Calculated properties

compound, functional, remark, distance to the nearest Cu atom (at the easiest hop's saddle) [Å], height above the clean surface's outermost atom (at the easiest hop's saddle) [Å], Bader charge (at the easiest hop's saddle) [e], magnitude of its Hirshfeld spin moment (at the easiest hop's saddle) [μB]
isolated W adatom on Cu(100) with 25% Ir in the top layer, r2SCAN+rVV10, a lower site may have been missed; the added element's arrangement is assumed, 2.34, 1.20, 0.73, 0.93